[DFT-r2SCAN] MgAg2Al2 [C2/m]: heat of formation = -0.08 eV atom⁻¹
[MACE-MPA-0 (machine-learned potential)] cubic CsYbCl3, +1.6% [110] uniaxial strain: volume = 32.5 Å³ per atom
[DFT-PBEsol] B3N2P [I-4m2], 20 GPa: volume = 7.1 Å³ per atom
[DFT-r2SCAN] Cu3AsTe4 [I-42m]: D(E) averaged from about 0.2 eV below to about 0.2 eV above E_F = 0.325 states/eV per atom
[rVV10] Zr2VZn [P4/mmm]: volume = 18.7 Å³ per atom
[DFT-PBEsol] Zn4VPN6 [Cm]: effective mass of electrons = 1.04 m_0
[MACE-MPA-0 (machine-learned potential)] HfGeO4 [Cmmm], +3% biaxial strain in (001), no Poisson relaxation: E_strain = 23.35 meV per atom, half-trace of the in-plane stress tensor (compression negative) = 10.30 GPa
[DFT-PBEsol] gurimite (Ba3V2O8), 4 GPa (remark: without LO-TO splitting): highest Γ-point phonon frequency = 876 cm⁻¹
[PET-MAD-S 1.6 (machine-learned potential)] ZrV5C6 [P4/mmm]: frequency of the lowest Γ-point optical mode (negative values denote imaginary frequencies) = 97.92 cm⁻¹
[TPSSh] MgZn5Te6 [P3m1], ε_biax = -0.8% in the (10-10) plane: theoretical band gap = 2.12 eV
[DFT-PBEsol] CuBiHfS4 [Imma]: theoretical band gap = 0.28 eV
[DFT-r2SCAN] RuPt2AuAl2 [P-4m2]: theoretical band gap = 0.00 eV
[DD-RSH-CAM] BaTeF6 [C2/m]: theoretical minimum direct energy gap = 8.673 eV
[MS1] Pt5Zn [P4/mmm]: heat of formation = -0.18 eV atom⁻¹
[MS2] Ta3Ir [Pm-3n]: D(E) averaged from about 0.2 eV below to about 0.2 eV above E_F = 0.424 states/eV per atom
[DFT (LDA)] Cu2Ga2Se3Te [C2], +2.4% [100]/[010] shear strain (remark: doubtful: the gap is so narrow that the bands may be crossed or inverted): theoretical minimum direct energy gap = 0.045 eV
[r²SCANh] Sr2HfS4 [I4/mmm]: onset energy of strong light absorption (abs. coeff. 10/μm) = 2.948 eV, power reflection coefficient at 589 nm = 21.20 %, refractive index at 589 nm = 2.706, optical constant k at λ = 589 nm = 0.027, refractive index at 193 nm = 2.340, optical constant k at λ = 193 nm = 1.225
[DFT-PBEsol] AuAg4In [P3m1]: Drude plasma energy ħω_p averaged over directions = 7.321 eV, basal-plane Drude plasma energy ħω_p = 7.321 eV, c-axis Drude plasma frequency = 7.323 eV, mean ρ_0 × λ over crystal directions = 10.98 10⁻¹⁶ Ω m², product of resistivity and electron mean free path in the ab plane = 10.44 10⁻¹⁶ Ω m², bulk resistivity × MFP, c direction = 12.24 10⁻¹⁶ Ω m²
[DFT-HSE06] Pd3Se2 [R32], at 2.5 GPa: theoretical band gap = 0.00 eV
[mTASK] Cu2AlInSeSTe2 [P1] (remark: doubtful: the run may have ended in a false, metastable or unconverged electronic or spin state): theoretical band gap = 1.16 eV
[DFT-HSE06] Cu2CdSnSeSTe2 [Cm]: heat of formation = -0.41 eV atom⁻¹
[revTPSS] fluorite CeO2, +1.5% [001] uniaxial strain: E_strain = 2.618 meV per atom, longitudinal stress in uniaxial tension (+) or compression (−) = 4.418 GPa
[DFT-PBEsol] TaW3Mo4 [Pmmm]: bulk elastic modulus = 288 GPa
[r²SCAN+D3(BJ)-ATM] Ba2ScAuO4 [P4/mmm], lattice fixed to that of Ba2ScAgO4: frequency of the lowest Γ-point optical mode (negative values denote imaginary frequencies) = 72.09 cm⁻¹, average ε_∞ = 4.514, static refractive index n(0) averaged over directions = 2.125, birefringence (n_e − n_o) = 0.128